Relaxed structures from a DFT study of interstitial O near the interface of HfO2/SiO2 on Si(110)

They can include metastable forms and reference structures, such as a clean host or a free molecule. Learned potentials proposed many of the starting structures, and made any amorphous part.

A periodic cell (H4Hf34O131Si122), relaxed in HSE06:
291
Lattice="10.8885 0 0 0 11.549 0 -0.6497 0.8591 35.8661" pbc="T T T"
Si 2.427 5.85 0.163
Si 6.748 7.966 0.236
Si 2.569 9.854 0.236
Si 6.79 3.953 0.346
Si 8.048 5.987 0.277
Si 1.2 7.902 0.317
Si 7.937 10.03 0.32
Si 6.532 0.371 0.5
Si 8.135 2.042 0.508
Si 2.616 2.128 0.463
Si 1.142 3.935 0.524
Si 1.26 0.219 0.554
Si 3.961 5.957 2.061
Si 5.34 7.899 2.15
Si 3.922 9.789 2.192
Si 5.382 4.06 2.261
Si 9.369 5.97 2.263
Si 10.751 7.908 2.28
Si 9.36 9.845 2.252
Si 5.213 0.195 2.369
Si 10.796 0.162 2.444
Si 9.472 2.092 2.404
Si 3.968 2.168 2.362
Si 10.729 4.049 2.428
Si 2.631 5.981 4.087
Si 6.65 7.882 4.123
Si 6.675 0.179 4.202
Si 2.58 2.146 4.246
Si 8.017 2.114 4.235
Si 6.689 4.064 4.211
Si 8.039 5.984 4.191
Si 1.227 7.881 4.196
Si 2.604 9.784 4.158
Si 8.025 9.799 4.189
Si 1.285 0.176 4.291
Si 1.259 4.081 4.272
Si 5.316 0.197 6.099
Si 10.757 0.188 6.144
Si 3.961 2.128 6.137
Si 9.422 2.138 6.137
Si 5.313 4.053 6.115
Si 3.941 5.969 6.072
Si 9.414 5.964 6.1
Si -0.112 7.882 6.135
Si 5.314 7.875 6.051
Si 3.977 9.805 6.07
Si 9.405 9.802 6.113
Si -0.106 4.06 6.176
Si 6.708 7.847 7.93
Si 6.734 0.232 7.961
Si 6.658 4.043 8.044
Si 8.053 5.943 7.997
Si 2.597 5.954 8.041
Si 2.608 9.813 7.987
Si 8.022 9.8 8.023
Si 1.25 11.734 8.023
Si 2.592 2.125 8.053
Si 8.068 2.154 8.059
Si 1.226 4.042 8.123
Si 1.253 7.893 8.055
Si 4.16 9.82 9.749
Si 5.379 0.254 9.838
Si 5.353 7.822 9.816
Si 9.426 5.986 9.897
Si -0.178 11.707 9.865
Si 3.904 2.115 9.999
Si 9.419 2.109 10.007
Si 5.303 4.021 9.984
Si 3.925 5.939 10.002
Si -0.127 7.911 9.964
Si 9.357 9.801 9.964
Si -0.148 4.061 10.06
O 3.518 9.842 11.246
Si 6.674 7.88 11.738
Si 2.372 2.147 11.849
Si 6.846 4.014 11.779
Si 8.069 5.999 11.778
Si 6.654 11.743 11.794
Si 1.04 11.76 11.812
Si 1.147 7.812 11.945
Si 8.027 9.806 11.925
Si 8.081 2.041 11.959
Si 2.552 5.948 11.98
Si 1.043 4.064 12.112
Si 2.281 9.828 12.322
Si 5.122 0.384 13.537
Si 5.375 4.078 13.518
Si 3.846 2.318 13.59
Si 5.34 8.006 13.644
Si -0.221 11.743 13.734
Si 4.078 5.982 13.79
Si 9.2 5.954 13.819
Si -0.165 7.728 13.844
Si 9.458 9.68 13.863
Si 4.031 9.902 13.897
Si 9.147 1.913 14.119
Si 10.416 3.98 14.131
O 1.149 0.377 14.69
H 5.931 0.632 14.73
H 8.17 6.091 14.885
O 6.396 8.351 14.858
O 3.301 2.757 15.116
O 5.632 3.941 15.189
O 0.794 7.752 15.216
O 3.505 5.451 15.275
O 8.724 9.365 15.312
O 8.182 1.516 15.421
O 4.104 9.731 15.539
O 0.204 4.219 15.646
Si 4.107 4.012 15.834
Si 7.222 9.247 15.912
O 6.814 10.809 16.111
Si 1.211 11.534 16.241
O 0.423 10.129 16.333
Si 7.571 0.601 16.639
Si 0.92 8.612 16.569
O 2.669 11.356 16.894
Si 3.455 9.943 16.968
O 0.452 1.093 17.07
Si -0.178 4.493 17.181
O 2.422 8.698 17.165
O 9.356 5.377 17.341
O 7.08 8.497 17.323
O 4.032 3.908 17.424
O 6.487 1.421 17.545
O -0.041 8.05 17.708
O 8.741 11.669 17.655
O 10.381 3.158 18.019
O 1.001 5.255 17.988
O 4.479 9.999 18.212
Si 0.433 1.927 18.423
O 7.015 5.894 18.637
Si 8.605 5.767 18.695
O 1.895 2.313 19.015
Si 6.482 1.809 19.124
O 8.943 7.35 19.124
Hf 6.808 7.947 19.165
Si 10.446 8.01 19.246
Hf 3.62 3.729 19.341
O 7.282 3.168 19.354
Hf 9.073 11.144 19.507
Si 1.198 5.537 19.592
O -0.157 1.036 19.674
O 4.736 7.924 19.683
Si 4.184 9.495 19.735
O 4.978 2.072 19.763
O 2.783 5.568 19.814
O 7.653 9.635 19.884
O 7.218 0.616 19.991
O 0.532 6.972 19.997
O 10.328 9.446 19.981
O 8.962 5.012 20.081
O 2.682 9.807 20.177
O 0.531 4.362 20.471
O 4.985 4.807 20.496
Hf 6.963 4.569 20.718
O 5.176 10.102 20.849
O 6.673 6.741 21.011
Hf 1.583 1.477 21.081
O 2.971 2.963 21.129
Hf 4.474 6.662 21.439
O 9.002 11.292 21.542
Hf 6.884 10.769 21.635
O 3.144 12.05 21.82
Hf 10.066 4.676 21.923
Hf 4.562 2.123 21.983
O 0.693 11.216 22.007
O 6.357 3.088 22.066
O 9.523 7.462 22.099
O 3.078 7.985 22.053
Hf 9.969 9.448 22.247
Hf 2.457 10.017 22.182
O 8.047 5.043 22.512
O 7.781 9.22 22.617
O 5.636 12.037 22.64
O 9.417 2.899 22.706
O 0.986 2.181 22.827
O 3.379 5.589 22.796
Hf 7.715 7.131 22.812
O 0.496 5.562 22.982
O 0.923 8.791 22.961
O 5.591 7.401 23.114
Hf 10.114 0.898 23.245
Hf 1.761 6.983 23.458
O 3.735 2.913 23.724
Hf 7.546 2.918 23.753
O 3.755 10.034 23.795
O 8.203 0.989 23.883
O 9.778 10.516 23.905
O 5.963 4.692 24.459
Hf 3.998 4.857 24.537
Hf 4.858 8.501 24.629
O 6.259 10.138 24.625
Hf 4.941 11.693 24.583
Hf 1.89 2.319 24.738
O 6.032 1.884 24.818
O 8.32 6.71 24.75
O 3.319 7.113 24.839
O 0.178 1.176 25.013
O 3.107 0.8 25.258
O 2.075 4.297 25.271
O 0.678 6.812 25.361
Hf 8.253 10.547 25.41
O 7.935 3.527 25.65
Hf 7.133 5.451 26.018
O 5.852 7.095 26.003
O 9.647 9.192 25.983
Hf 9.782 7.324 26.115
O 8.887 12.029 26.47
O 4.489 9.233 26.599
O 5.22 11.81 26.637
O 3.887 5.421 26.66
Hf 6.435 2.354 26.754
Hf 1.744 5.691 26.809
O 1.589 2.07 26.887
Hf -0.11 12.088 27.049
O 7.34 9.883 27.085
O 4.403 2.573 27.217
O 8.571 6.143 27.33
Hf 3.235 0.818 27.414
O 6.226 4.28 27.421
O 1.726 10.849 27.372
Hf 4.45 7.344 27.467
O 0.135 4.69 27.573
O 2.436 7.553 27.607
Hf 5.69 10.221 27.919
O -0.134 7.43 27.977
Hf 1.114 9.052 28.267
Hf 4.389 4.2 28.429
O 6.832 1.604 28.507
O -0.433 1.775 28.482
O 2.449 4.571 28.477
O -0.501 10.466 28.475
Hf 1.03 3.062 28.703
O 5.332 8.514 28.939
Hf 9.764 5.691 28.982
O 4.898 6.075 29.037
O 4.273 11.451 29.016
O 2.627 1.853 29.267
O 8.254 4.637 29.737
O 8.065 11.299 29.702
Si 9.535 10.66 29.849
Si 7.318 1.159 29.969
O 0.188 4.36 30.132
O 1.753 8.971 30.066
O 4.689 3.31 30.319
O 9.269 9.195 30.373
Hf 4.106 1.157 30.588
O 8.333 2.208 30.628
O 9.727 6.756 30.648
Hf 5.364 7.24 30.638
O 6.029 0.917 30.901
O -0.427 11.507 30.858
O 7.226 7.6 31.024
Si 8.176 3.754 31.076
Si 8.79 7.924 31.215
O 3.998 8.412 31.384
Si 2.405 8.498 31.485
O 0.443 2.334 31.63
Si 0.058 3.913 31.701
Si 5.202 4.061 31.716
O 4.849 5.608 31.709
O 6.796 3.914 31.888
O 1.81 7.049 31.894
Si -0.194 0.914 32.12
O 9.397 4.089 32.111
O 3.31 11.778 32.117
O 1.99 9.523 32.649
O 1.116 4.67 32.653
O 4.437 3.116 32.812
O 8.988 8.328 32.769
O 9.311 1.117 32.921
Si 2.296 11.031 33.127
O 0.888 11.808 33.105
Si 1.31 6.206 33.165
O -0.153 6.636 33.66
Si 9.598 7.675 34.087
Si 4.383 3.06 34.44
Si 8.993 1.152 34.495
O 2.299 6.417 34.453
O 2.768 10.929 34.685
O 8.176 2.491 34.913
O 2.845 3.06 34.927
O 5.145 4.406 34.947
O 8.454 6.863 34.885
H 5.207 8.795 34.904
O 8.211 11.33 34.884
O 5.074 1.692 34.98
O -0.617 8.825 35.006
O -0.483 1.253 35.231
H -0.449 4.619 35.25

A periodic cell (H4Hf34O131Si122, charge +1, net moment 1 μB), relaxed in HSE06:
291
Lattice="10.8885 0 0 0 11.549 0 -0.6497 0.8591 35.8661" pbc="T T T"
Si 2.424 5.845 0.15
Si 6.744 7.962 0.227
Si 2.57 9.85 0.224
Si 6.789 3.949 0.342
Si 8.048 5.983 0.268
Si 1.198 7.9 0.309
Si 7.931 10.025 0.311
Si 1.259 0.214 0.547
Si 6.527 0.369 0.494
Si 8.134 2.037 0.501
Si 2.612 2.125 0.453
Si 1.136 3.932 0.516
Si 3.957 5.954 2.052
Si 5.338 7.893 2.141
Si 3.918 9.786 2.186
Si 9.358 9.842 2.244
Si 5.381 4.056 2.258
Si 9.367 5.969 2.257
Si 10.752 7.903 2.275
Si 5.208 0.191 2.365
Si 10.797 0.155 2.44
Si 9.471 2.089 2.399
Si 3.964 2.168 2.355
Si 10.729 4.043 2.424
Si 2.632 5.976 4.08
Si 6.646 7.882 4.115
Si 6.67 0.179 4.197
Si 2.58 2.139 4.24
Si 8.016 2.109 4.229
Si 6.685 4.063 4.208
Si 8.038 5.979 4.185
Si 1.224 7.88 4.192
Si 2.603 9.778 4.151
Si 8.023 9.795 4.18
Si 1.283 0.174 4.289
Si 1.257 4.081 4.269
Si 5.314 7.869 6.044
Si 5.315 0.192 6.096
Si 10.755 0.183 6.14
Si 3.955 2.129 6.138
Si 9.419 2.138 6.134
Si 5.312 4.048 6.114
Si 3.936 5.969 6.067
Si 9.41 5.965 6.096
Si 10.774 7.878 6.13
Si 3.971 9.807 6.068
Si 9.399 9.802 6.106
Si -0.106 4.055 6.173
Si 6.704 7.847 7.925
Si 6.731 0.233 7.962
Si 6.652 4.042 8.043
Si 8.054 5.934 7.997
Si 2.595 5.952 8.038
Si 2.604 9.811 7.986
Si 8.023 9.793 8.019
Si 1.24 11.739 8.025
Si 2.586 2.12 8.051
Si 8.07 2.149 8.057
Si 1.218 4.048 8.125
Si 1.246 7.897 8.052
Si 5.377 0.25 9.837
Si 5.351 7.818 9.812
Si 4.153 9.822 9.751
Si 9.421 5.994 9.901
Si 10.704 11.7 9.868
Si 3.896 2.117 10.002
Si 9.407 2.114 10.016
Si 5.299 4.018 9.983
Si 3.918 5.943 10
Si -0.124 7.907 9.967
Si 9.346 9.804 9.968
Si -0.147 4.053 10.07
O 3.519 9.837 11.252
Si 6.668 7.89 11.733
Si 2.362 2.137 11.841
Si 6.838 4.027 11.777
Si 8.07 6.002 11.784
Si 1.026 11.757 11.819
Si 6.645 11.751 11.8
Si 8.03 9.805 11.935
Si 8.074 2.042 11.97
Si 2.551 5.94 11.981
Si 1.139 7.813 11.952
Si 1.035 4.068 12.127
Si 2.283 9.822 12.328
Si 5.115 0.385 13.543
Si 5.371 4.072 13.52
Si 3.828 2.327 13.588
Si 5.348 8.001 13.65
Si -0.227 11.756 13.744
Si 4.064 5.989 13.798
Si 9.191 5.958 13.826
Si -0.164 7.723 13.858
Si 9.46 9.686 13.881
Si 4.029 9.903 13.913
Si 9.13 1.92 14.133
Si 10.411 3.982 14.144
O 1.141 0.422 14.687
H 5.895 0.687 14.746
O 6.412 8.354 14.843
H 8.158 6.083 14.889
O 3.294 2.762 15.11
O 5.623 3.949 15.182
O 0.798 7.733 15.219
O 3.497 5.449 15.271
O 8.729 9.357 15.32
O 8.168 1.524 15.424
O 4.113 9.704 15.543
O 0.204 4.23 15.642
Si 4.101 4.013 15.845
Si 7.222 9.25 15.92
O 6.813 10.816 16.077
Si 1.219 11.538 16.232
O 0.446 10.123 16.271
Si 7.564 0.598 16.647
Si 0.923 8.611 16.567
O 2.686 11.356 16.858
Si 3.459 9.939 16.974
O 0.45 1.063 17.091
Si -0.18 4.497 17.185
O 2.422 8.698 17.166
O 9.351 5.375 17.334
O 7.064 8.505 17.322
O 4.027 3.904 17.425
O 6.477 1.413 17.546
O 8.737 11.657 17.646
O -0.054 8.078 17.701
O 10.386 3.15 18
O 0.999 5.265 17.979
O 4.478 10.005 18.215
Si 0.434 1.923 18.431
O 7.012 5.903 18.625
Si 8.6 5.77 18.691
O 1.895 2.31 19.015
Si 6.476 1.81 19.129
O 8.943 7.353 19.116
Hf 6.805 7.948 19.178
Si 10.442 8.019 19.245
O 7.275 3.172 19.343
Hf 3.62 3.731 19.357
Hf 9.068 11.147 19.514
Si 1.198 5.544 19.587
O -0.166 1.042 19.681
O 4.735 7.929 19.684
Si 4.186 9.5 19.744
O 4.974 2.072 19.765
O 2.782 5.57 19.805
O 7.655 9.637 19.882
O 7.217 0.619 19.99
O 0.538 6.983 19.982
O 10.327 9.453 19.98
O 8.958 5.011 20.073
O 2.685 9.816 20.18
O 0.526 4.369 20.459
O 4.985 4.812 20.497
Hf 6.962 4.568 20.718
O 5.183 10.105 20.851
O 6.678 6.744 21.005
Hf 1.583 1.473 21.089
O 2.97 2.965 21.132
Hf 4.478 6.668 21.449
O 9.002 11.293 21.543
Hf 6.887 10.773 21.648
O 3.145 12.052 21.829
Hf 10.067 4.678 21.922
Hf 4.562 2.125 21.994
O 0.693 11.217 22.008
O 6.359 3.089 22.063
O 9.527 7.462 22.093
O 3.08 7.99 22.053
Hf 2.459 10.018 22.19
Hf 9.973 9.45 22.25
O 8.049 5.045 22.507
O 7.786 9.219 22.615
O 5.637 12.04 22.643
O 9.42 2.903 22.705
O 0.987 2.184 22.829
O 3.382 5.59 22.796
Hf 7.722 7.132 22.814
O 0.5 5.561 22.977
O 0.925 8.792 22.964
O 5.597 7.403 23.113
Hf 10.114 0.902 23.252
Hf 1.762 6.983 23.462
O 3.737 2.917 23.726
Hf 7.548 2.921 23.755
O 3.759 10.034 23.799
O 8.203 0.992 23.879
O 9.777 10.517 23.906
O 5.968 4.693 24.457
Hf 4.003 4.862 24.541
Hf 4.864 8.502 24.633
O 6.266 10.138 24.622
Hf 4.946 11.693 24.588
Hf 1.893 2.322 24.741
O 8.326 6.714 24.75
O 6.034 1.886 24.819
O 3.325 7.112 24.838
O 0.18 1.178 25.015
O 3.112 0.802 25.259
O 2.079 4.3 25.273
O 0.682 6.813 25.36
Hf 8.258 10.544 25.417
O 7.94 3.528 25.65
Hf 7.139 5.451 26.019
O 5.856 7.094 26.003
O 9.659 9.196 25.988
Hf 9.787 7.327 26.116
O 8.888 12.031 26.472
O 4.497 9.233 26.6
O 5.227 11.809 26.639
O 3.891 5.422 26.662
Hf 6.442 2.353 26.756
Hf 1.746 5.694 26.813
O 1.593 2.07 26.887
O 7.347 9.877 27.09
Hf -0.107 12.087 27.05
O 4.409 2.571 27.218
O 8.576 6.144 27.331
Hf 3.239 0.817 27.413
O 6.231 4.279 27.42
O 1.73 10.85 27.372
Hf 4.455 7.344 27.469
O 0.138 4.688 27.574
O 2.443 7.555 27.607
Hf 5.696 10.22 27.922
O -0.125 7.425 27.977
Hf 1.12 9.052 28.265
Hf 4.393 4.2 28.426
O 6.836 1.601 28.51
O -0.427 1.771 28.486
O 2.453 4.573 28.479
O -0.497 10.465 28.476
Hf 1.035 3.062 28.699
O 5.334 8.515 28.943
Hf 9.768 5.689 28.979
O 4.903 6.075 29.039
O 4.277 11.449 29.017
O 2.633 1.854 29.267
O 8.258 4.638 29.739
O 8.071 11.298 29.71
Si 9.541 10.658 29.85
Si 7.322 1.158 29.972
O 0.192 4.355 30.134
O 1.76 8.975 30.066
O 4.695 3.31 30.319
O 9.277 9.192 30.376
Hf 4.111 1.156 30.582
O 8.337 2.207 30.632
Hf 5.369 7.241 30.637
O 9.736 6.752 30.651
O 6.033 0.918 30.905
O -0.417 11.5 30.863
O 7.232 7.597 31.025
Si 8.18 3.754 31.076
Si 8.795 7.92 31.21
O 4.003 8.411 31.392
Si 2.411 8.501 31.482
O 0.45 2.331 31.642
Si 0.06 3.91 31.7
Si 5.208 4.063 31.71
O 4.852 5.609 31.713
O 6.801 3.913 31.892
O 1.812 7.052 31.895
Si -0.187 0.91 32.12
O 9.401 4.086 32.116
O 3.311 11.784 32.12
O 1.116 4.669 32.657
O 1.993 9.522 32.652
O 4.44 3.119 32.811
O 8.991 8.322 32.768
O 9.314 1.111 32.92
Si 2.298 11.032 33.121
O 0.887 11.806 33.119
Si 1.317 6.204 33.159
O -0.138 6.639 33.681
Si 9.601 7.672 34.083
Si 4.381 3.059 34.431
Si 8.987 1.147 34.486
O 2.308 6.41 34.453
O 2.773 10.928 34.685
O 8.17 2.487 34.91
O 2.843 3.059 34.925
O 8.458 6.857 34.886
H 5.198 8.788 34.9
O 8.201 11.328 34.879
O 5.068 1.692 34.982
O 5.139 4.403 34.955
O -0.63 8.825 35.014
O -0.5 1.246 35.244
H -0.465 4.607 35.253
